Simulation summary

| Formula | Space group | Case | Functional | Remark | Result | measured |
|---|---|---|---|---|---|---|
| (1 1 0)-oriented Sr5MgIn4 surface | P4/mmm, No. 123 | film thickness 5.7 Å | r2SCAN | - | average nearest-neighbor distance 3.432 Å; separation of the film's two opposite outermost atomic planes 3.754 Å; shortest interatomic distance 3.391 Å | - |
| BaSrZrTaO6 | F-43m, No. 216 | - | SG4 | - | near-Fermi-level density of states (DOS, window half-width ≈ 0.4 eV) 0.187 states/eV per atom; VRH shear modulus G 87.89 GPa; E_Hill 226.4 GPa; Γ-point frequency of the computational cell's topmost phonon branch 792.7 cm-1; Hill-averaged Poisson ratio 0.288; aggregate compressional wave velocity V_P 6.432 km/s | - |
| GeO2 | C2/m | - | PBEsol | - | formation energy from the elements -1.71 eV/atom | GeO2 (phase not stated): formation enthalpy = -580 kJ/mol, or -2.004 eV/atom (298 K) |
| AgInSe2 | P3m1 | (11-20) surface, 4.3 Å film | LDA | - | ionization energy 5.86 eV | - |
| Ta4Mo3 | R3m, No. 160 | Nb_Mo (next to 1 Mo and 7 Ta), 1/12 substitution | r2SCAN+SOC | - | near-Fermi-level density of states (DOS, window half-width ≈ 0.4 eV) 0.866 states/eV per atom | - |
| RbVSe2 | Fddd, No. 70 | - | HSEsol | doubtful: the run may have ended in a false, metastable or unconverged electronic or spin state | highest spin moment of any atom 1.849 μ_B | - |
| (0 0 1)-oriented AlNbO4 surface | P2/c, No. 13 | film thickness 7.3 Å | HSE06 | - | E_vac − E_CBM 3.37 eV | - |
| Y2ScAlO6 | P21/c, No. 14 | - | r2SCAN | - | calculated lowest direct band-gap energy E_dir 5.251 eV | - |
| BaCu2Al | - | slab model of the (11-20) surface, approximately 13 Å thick, indexed in the ordered unit cell, with Sr on the outermost Ba sites | PBEsol | - | workfunction 3.63 eV | - |
| Sc2Se3 | P-31c, No. 163 | - | AM05 | - | calculated maximum bandgap in the neighbourhood of the Fermi energy 0.915 eV; calculated energy separation between the highest filled and lowest empty states 0.915 eV | Sc2Se3 (Fddd): band gap = 2.13 eV |
| Ta3Mo3Al2C4 | P-3m1 | neutral Mo vacancy (3-fold site), 48-atom cell, from the pure elements | PBEsol | - | E_form 1.57 eV | - |
| Ru3Co3Ni2Al4 | P2/m | - | PBEsol | - | a-axis lattice constant 6.368 Å; b-axis lattice constant 2.906 Å; unit-cell parameter c 8.090 Å; theoretical density 8.202 g/cc; average nearest-neighbor distance 2.452 Å; conventional unit cell angle β 107.5 deg | - |